Computed values

amorphous oxide of Ga and Zn in the atomic ratio 1:1, O atom (neighbours Ga at 1.79 Å (which has 4 O), Ga at 1.80 Å (4 O)), defect-free, quenched sample 8, rearranged to a lower-energy structure, broadened by 1 eV, energy axis aligned to the experimental ZnO peak / r2SCAN with a full core hole (remark: not checked against measurements; a learned potential made the glass) / O K-edge XAS peak cross-section (1st of 5 peaks): 0.72 Mb / oxygen K-edge photoabsorption cross section at peak 2 of 5: 0.90 Mb / peak absorption cross section σ_peak at the oxygen K edge (3rd peak out of 5): 0.75 Mb / photoabsorption cross-section σ at O K-edge peak 4 of 5: 0.39 Mb / photoabsorption cross-section σ at O K-edge peak 5 of 5: 0.44 Mb
amorphous oxide of In and Zn in the atomic ratio 5:1, mean spectrum of 8 random O atoms, quenched sample no. 5, free of defects, convolved with a 1 eV broadening function, energies calibrated on the observed peak of ZnO / LAK with a full core hole on r2SCAN geometries (remark: not checked against measurements; a learned potential made the glass) / O K-edge XAS peak cross-section (1st of 2 peaks): 0.92 Mb / oxygen K-edge photoabsorption cross section at peak 2 of 2: 0.61 Mb